Ge•(Si₂Ge) dangling bond near the relaxed Si0.5Ge0.5(001)/SiO2 boundary, 1.4 Å into the Si0.5Ge0.5 from interface 1, total charge 0, reaction: Ge• + HF → Ge-F + H; RPBE + transition-state theory with a kT/h prefactor (remark: one path at one site in one model; the released atom ends up bonded, not free; not checked against measurements); log10 of the ZPE-corrected forward rate constant in s⁻¹ at 125 °C -3.9; log10 of the ZPE-corrected forward rate constant in s⁻¹ at 400 °C 3.2; log10(k_rev/s⁻¹) with zero-point energy correction at 125 °C 2.5; log10(k_rev/s⁻¹) with zero-point energy correction at 400 °C 7.0
Si(001)/SiO2 system, Si dangling bond (backed by three Si, a centre of the Pb family) near the interface, 0.9 Å into the Si from interface 1, total charge 0, reaction: Si-F + H2O → Si-OH + HF; HISS + transition-state theory with a kT/h prefactor (remark: one path at one site in one model; the reactants have a lower arrangement; not checked against measurements); log10 of the ZPE-corrected forward rate constant in s⁻¹ at 125 °C 1.8; log10 of the ZPE-corrected forward rate constant in s⁻¹ at 400 °C 6.6
an O vacancy near the interface of orthorhombic Hf0.5Zr0.5O2(100) on amorphous Al2O3, 1.3 Å into the amorphous Al2O3 from interface 1, total charge +1, reaction: H in the O vacancy → the vacancy + H on a nearby anion; r²SCAN + transition-state theory with a kT/h prefactor (remark: one path at one site in one model; not checked against measurements); log10 of the ZPE-corrected forward rate constant in s⁻¹ at 125 °C -16.3; log10 of the ZPE-corrected forward rate constant in s⁻¹ at 400 °C -4.1
regular O atom near the interface of SiO2 on Si0.75Ge0.25(001) strained to Si, 0.5 Å into the amorphous SiO2 from interface 1, total charge +1, reaction: H in a bond of the channel → H on the interface's O; HSE06 + transition-state theory with a kT/h prefactor (remark: one path at one site in one model; the reactants have a lower arrangement; not checked against measurements); log10 of the ZPE-corrected forward rate constant in s⁻¹ at 125 °C -4.3; log10 of the ZPE-corrected forward rate constant in s⁻¹ at 400 °C 3.0
an O vacancy near the interface of amorphous SiO2 on β-Ga2O3(-201), 0.4 Å into the amorphous SiO2 from interface 1, total charge 0, reaction: the O vacancy + H2 → 2 H on its cations; HISS + transition-state theory with a kT/h prefactor (remark: one path at one site in one model; not checked against measurements); log10 of the ZPE-corrected forward rate constant in s⁻¹ at 125 °C 8.1; log10 of the ZPE-corrected forward rate constant in s⁻¹ at 400 °C 10.3; log10(k_rev/s⁻¹) with zero-point energy correction at 125 °C -28.7; log10(k_rev/s⁻¹) with zero-point energy correction at 400 °C -11.4